{"formula": "CuInSiO4", "sg": "I212121", "xc": "DFT-LDA", "remark": "doubtful: it relaxed to a cell whose proportions differ from the given one's by over 8%", "calculated electronic band gap [eV]": 0.00}
{"formula": "SnSi3Ge4", "sg": "P-43m", "xc": "GW (G₀W₀@PBEsol)", "calculated electronic band gap [eV]": 0.66}
{"formula": "AgMnAs (silver manganese arsenide)", "sg": "P4/nmm", "xc": "DFT (PBE)", "mass density [g/cm3]": 7.568, "mean nearest-neighbour distance [Å]": 2.547, "lattice constant a [Å]": 3.848, "lattice parameter c [Å]": 7.044, "mean bond length between the Ag site and its 12 nearest neighbours [Å]": 2.904}
{"formula": "PbRuO3 (lead ruthenium oxide)", "sg": "Pm-3m", "xc": "PET-OMat-S (machine-learned potential)", "arithmetic mean of the Voigt and Reuss shear moduli [GPa]": 51.40, "E_VRH [GPa]": 139.7, "elastic stiffness constant C11 [GPa]": 227.1, "elastic stiffness constant C12 [GPa]": 133.6, "elastic stiffness constant C44 [GPa]": 54.75}